Calculated properties

MoPtAu (Cmmm) by EAM (force field) => lowest zone-center optical phonon frequency (negative if imaginary) 66.12 cm^-1
In4BiTe3 (I4/mmm) by DFT (PBEsol) => lowest zone-center optical phonon frequency (negative if imaginary) 24.12 cm^-1
rhombohedral barium titanate by r²SCAN+D3(BJ)-ATM => lowest zone-center optical phonon frequency (negative if imaginary) 174.2 cm^-1, ⟨ε∞⟩ 5.331, directionally averaged long-wavelength refractive index 2.309, birefringence Δn (ne − no) -0.098 [expt.: BaTiO3 (P4mm): electronic permittivity 5.8 (from n squared); BaTiO3 (perovskite): refractive index 2.4 (optical); BaTiO3 (tetragonal, P4mm): size of the birefringence 0.073 (single crystal, 293 K, average of four crystals, optically negative)]
Ni3Al5 (C2/m) by PET-OMat-S (machine-learned potential) => lowest zone-center optical phonon frequency (negative if imaginary) 104.4 cm^-1
C10H16N2O3Se4 (C2/c), in the C10H16N2O3S4 lattice by r²SCAN+D3(BJ) => lowest zone-center optical phonon frequency (negative if imaginary) 17.53 cm^-1
TiCoCuIr (F-43m) by PET-OMat-S (machine-learned potential) => lowest zone-center optical phonon frequency (negative if imaginary) 105.0 cm^-1
YFeC2 (Amm2) by DFT (PBEsol) => lowest zone-center optical phonon frequency (negative if imaginary) 197.3 cm^-1
Fe7Co2Al3 (Cm) by PET-OMat-S (machine-learned potential) => lowest zone-center optical phonon frequency (negative if imaginary) 75.52 cm^-1
C22H18N2O2S4 (P2_1/c), P = 2 GPa by HSE06+D3(BJ) (remark: doubtful: the cell isn't fully relaxed) => lowest zone-center optical phonon frequency (negative if imaginary) 29.03 cm^-1
MgCd3Zn2S6 (P3m1) by DFT (PBEsol) => lowest zone-center optical phonon frequency (negative if imaginary) 27.44 cm^-1, ⟨ε∞⟩ 5.787, directionally averaged long-wavelength refractive index 2.406
C5H8N4O4 (Cc), at 6 GPa by r²SCAN+D3(BJ) => lowest zone-center optical phonon frequency (negative if imaginary) 76.50 cm^-1
ScMnSnN (P-6m2) by MACE-MPA-0 (machine-learned potential) => lowest zone-center optical phonon frequency (negative if imaginary) 39.91 cm^-1